DFT (PBEsol) run on ZrWO4 (Pc) (remark: doubtful: the cell and its end members may not have kept one structure) finished: mixing energy relative to ZrO2 and WO2 in the P21/c structure = 53.69 meV atom⁻¹